Simulation summary

1. MgLaZn2In (I-4m2, no. 119), point defect Pb_In, 1-in-5 replacement: DFT-r2SCAN lattice constant a 4.425 Å, lattice constant c 11.54 Å, mean distance from the doped site to its 4 nearest neighbours 2.829 Å, change in volume per atom 0.471 %
2. Cu2GeSe3 (P31m), Al substituting for Ge, 1 in 6: rMS-RPBEl density of states within about 0.4 eV of the Fermi level 0.378 states/eV per atom
3. Hf3ZrTaS10 (P3m1), neutral S vacancy (site 4 of 10), 45-atom cell: HSE06+D3(BJ) density of states within about 0.4 eV of the Fermi level 0.152 states/eV per atom
4. Au3Ag2CuIn2 (Cm, no. 8): DFT-PBEsol density of states within about 0.2 eV of the Fermi level 0.284 states/eV per atom
5. SiC2N4 (Pn-3m), Ir substituting for Si, 1 in 8: DFT-r2SCAN net spin moment of the cell 1 μB, largest spin moment on one atom 0.490 μB
6. SrPd2Ga (C2/m): DFT-r2SCAN lattice constant a 9.900 Å, lattice constant b 5.715 Å, lattice constant c 8.860 Å
7. InCdTiCl6 (11-20) surface (P312, no. 149), d_slab = 13.2 Å: HSEsol electron affinity 4.06 eV
8. SrPd2Sb2 (P4/nmm), (100) surface, 11.6 Å film: optB88-vdW density of states within about 0.2 eV of the Fermi level 0.508 states/eV per atom
9. BiInSb2Te6 (P1, no. 1), neutral point defect V_Sb (site 2 of 2), 30-atom cell, chemical potentials of the pure elements: r²SCAN+D4 (remark: doubtful: it includes the strain energy of another functional's geometry) formation energy 1.96 eV
10. CSi2Ge (Pmn21, no. 31): DFT-PBEsol density of states within about 0.4 eV of the Fermi level 0.169 states/eV per atom, energy of mixing from CSi3 and CGe3 in the Pmmn structure 3.796 meV/atom
11. RbNbAsO5Cl (100) surface (P4/nmm, no. 129), d_slab = 13.4 Å: MS0 ionization potential 7.58 eV
12. In4GaAs4Sb (010) surface (Cm, no. 8), d_slab = 8.6 Å: HISS ionization potential 5.45 eV
13. Ti3AgAl4 (P2/m, no. 10), neutral point defect V_Al (next to 2 Ag, 4 Al and 6 Ti), 32-atom cell, chemical potentials of the pure elements: DFT (LDA) (remark: doubtful: it includes the strain energy of another functional's geometry) formation energy 2.73 eV
14. Fe4Ni5 (100) surface (I4/mmm, no. 139), d_slab = 11.3 Å: MACE-MPA-0 (machine-learned potential) surface energy 2.67 J/m2
15. K3NbO2S2 (Fmm2, no. 42): rMS-RPBEl formation energy -1.73 eV/atom
16. Hf3ZrS7Se (P3m1, no. 156), point defect Te_S (site 1 of 7), 1-in-28 replacement: HSE06+D3(BJ) substitution energy 1.45 eV
17. Ba2Sr2PbTe5 (Amm2, no. 38): DFT-PBEsol formation energy -1.44 eV/atom
18. Cs3IrO4 (I4/mmm, no. 139), point defect Cl_O, 1-in-16 replacement: DFT-r2SCAN lattice constant a 6.952 Å, lattice constant c 7.947 Å, mean distance from the doped site to its nearest neighbour 2.528 Å, change in volume per atom 4.791 %
19. Nb6Zr2VCr3 (Cmmm): DFT-PBEsol longitudinal speed of sound in a polycrystal 4.981 km/s, transverse speed of sound in a polycrystal 1.785 km/s, elastic Debye temperature 238.6 K
20. Hf5AlSn2 (C2/c, no. 15), point defect Ta_Hf (15-fold site), 1-in-20 replacement: rev-vdW-DF2 density of states within about 0.4 eV of the Fermi level 0.779 states/eV per atom
21. SnGeO2 (P4/nmm, no. 129), neutral point defect Sn_i, 32-atom cell, chemical potentials of the pure elements: DFT (LDA) (remark: doubtful: it includes the strain energy of another functional's geometry) formation energy 4.10 eV
22. hexagonal CoS: DFT-HSE06 calculated band gap 0.00 eV
23. TaV3Cr2Co2 (I4mm): DFT-r2SCAN (remark: doubtful) spin polarisation near the Fermi level 68.00 %, largest spin moment on one atom 1.312 μB, energy of mixing from Ta2CrCo and V2CrCo in the P4/mmm structure 0.306 meV/atom
24. Ba3NiO4 (R-3c), H substituting for O (next to 1 Ni), 1 in 16: DFT-HSE06 calculated widest gap near the Fermi level 2.732 eV, calculated gap between filled and empty levels 2.732 eV, net spin moment of the cell 7 μB, largest spin moment on one atom 1.529 μB